Calculated properties

According to PBE0-D3(BJ)/SMD//B3LYP-D4, neutral Si–Ge bond hydrolysis in SiH2(GeH3)–GeH3 (SiGe cluster model) in water (microsolvated by 2 additional waters, in pure water, direct adduct-free channel) (remark: this method missed its lab check; no saddle was found, so a constrained structure stands in for it) has a Gibbs free energy of the first transition state (Si–O formation, Si–Ge cleavage and H transfer) relative to the separated reactants at 25 °C of 132.9 kJ mol⁻¹.
According to PBEsol, the band of the Si-H stretch of SiH bonded to two Ge and Si (one mode per cell) at the reacting site before the step H* + H* → H2(g) (at neighbouring atoms of two dimers in one row (Si-H and Si-H)) on otherwise clean Si0.25Ge0.75(001)-2×1 (2.5 nm² per periodic cell) has a vibrational frequency in the harmonic approximation of 2096 cm-1.
According to PBE0-D3(BJ)/SMD//B3LYP-D4 with no outer waters, the aqueous conversion of [Sn(C6H5O2)(H2O)2]⁺ (distorted seesaw, singlet, ligand bound by 1 phenolic O and 1 phenolic OH, protonated at coordinated phenolic O) to [Sn(C6H5O2)(H2O)]⁺ (trigonal pyramidal, singlet, ligand bound by 1 phenolic O and 1 phenolic OH, protonated at coordinated phenolic O) (balanced by liquid water; ligand, in any protonation state: catecholate) (remark: not checked against measurements) has a standard free energy change ΔG° at 25 °C of 11.7 kJ mol⁻¹.
According to r2SCAN, an O atom (bonded to 2 In and 2 Zn; 2.84 Å from the defect) at interstitial H (charge -1; as H on metal; nearest metals Zn at 1.6 Å, Zn at 1.7 Å, Zn at 3.2 Å, Zn at 3.2 Å and Zn at 3.2 Å) in amorphous In-Zn-O with In:Zn = 1:2 (remark: such values missed their lab check; a learned potential made the glass; usually not the lowest form at this charge) has an electric quadrupole coupling constant C_Q of the O-17 nucleus of 0.52 MHz and an asymmetry parameter of the nuclear quadrupole interaction of 0.83.
According to B3LYP-D4/C-PCM, the intermediate in the aqueous cleavage of the Si-N bond of Si(NHSiH3)2(OH)-NHSiH3 (a cluster model of silicon nitride) by water (helped by acetic acid) (3 further explicit waters, etchant at 1 mol/L, associative path; at this point: adduct) has an internuclear distance of the scissile Si–N bond to the leaving group of 2.063 Å.
According to r2SCAN, nitrogen at the arsenic position complexed with magnesium at the gallium position in GaAs (gallium monoarsenide) (charge -1, C3v symmetry, local vibrational mode: the 3rd highest of 3) has a KE(As)/KE(mode) for As at 2.62 Å from defect Mg (2nd highest ratio of 3 such atoms) of 0.04, a mode kinetic energy fraction on As at 2.62 Å from the defect Mg atom (3rd highest value among 3 such neighbors) of 0.04 and a displacement angle θ relative to ⟨111⟩ (defect Mg) of 1 degrees.
According to HISS, interstitial C near the SiO2/4H-SiC interfaces on both polar faces (model 3) (SiO2 on C-face 4H-SiC(000-1), 0.6 Å from interface 2 into the amorphous SiO2, bonded to 1 C and 1 O (charge +2), bonded to 1 C, 1 H, 1 O and 1 Si (charge -2)) (remark: one site in one model; a metastable level in HSE06; includes a wider rearrangement of the stack; the same calculation in HSE06 missed its lab check) has a (+2/+1) charge transition level above the VBM of 4H-SiC of 1.20 eV and a (+1/0) charge transition level above the VBM of 4H-SiC of 0.45 eV.
According to HSE06, sulfur at the carbon position in 4H-carborundum [P6_3mc, #186] (4H polytype, charge +1, spin 1/2, on the hexagonal site of C, about Cs symmetry, nucleus: C with 4 Si at 1.88 to 1.89 Å, 3.56 Å from the atom with the most spin, mean of 2 alike) has a smallest-magnitude principal value of the ¹³C hyperfine tensor of 23.4 MHz, an A(¹³C) principal value (second largest in magnitude) of 23.5 MHz, a ¹³C hyperfine principal value Azz (largest in magnitude) of 24.0 MHz and a core polarisation term of the ¹³C isotropic HFCC of 0.74 MHz.
According to r2SCAN+rVV10, the ligand transfer F* + AlCl(CH3)2 → CH3* + AlFCl(CH3), which hands CH3 to a top Sc atom (originally bonded to 5 F; already with 1 CH3 in place of as many F) on 5-fold site on the ScF3(100) surface (1.62 nm² slab cell) (remark: other bonds change too) has a QTAIM charge of the reacting Sc atom in the transition state of 2.10 e, a QTAIM charge of the reacting F atom in the transition state of -0.88 e, a QTAIM charge of the reacting Al atom in the transition state of 2.47 e and a QTAIM charge of the reacting C atom in the transition state of -0.56 e.
At the rev-vdW-DF2 level, Re_5 on single-layer MoTe2 (lowest-lying isomer found, unreacted with the support) (remark: the same calculation in r2SCAN+rVV10 missed its lab check; an atom lies within the surface; includes the cost of raising sunken adatoms to the surface; rests on an intact structure that is metastable against reacting with the surface) shows an Eb/n relative to isolated adatoms (positive = attractive) of -0.08 eV and an energy required to detach a single atom from the cluster onto the bare surface as an isolated adatom of 1.14 eV.
According to HSE06 on r2SCAN geometries, an O atom (bonded to 3 In; 3.69 Å from the defect) at an O vacancy (charge 0; the missing O was bonded to 2 In and 2 Zn; nearest metals Zn at 1.5 Å, In at 1.9 Å, In at 2.3 Å, Zn at 2.3 Å and Zn at 3.5 Å) in amorphous indium gallium zinc oxide with an atomic ratio of In:Ga:Zn = 3:1:1 (remark: such values missed their lab check; a learned potential made the glass; it may ionize in a larger cell) has an electric quadrupole coupling constant C_Q of the O-17 nucleus of 5.48 MHz.
According to r2SCAN+rVV10, polar Pca2₁ HfO2 containing Y on 6.25% of cation sites together with compensating O-site vacancies on 1.56% of O sites (Hf30Y2O63 SQS (one configuration), (001) film strained biaxially by +1%, collective polarization reversal, o-t-o path) (remark: the tetragonal structure is no minimum here, so the path may pass by others) has a volume per cation site at the transition state of 33.96 Å³ and a calculated band-gap energy (at the transition state) of 4.25 eV.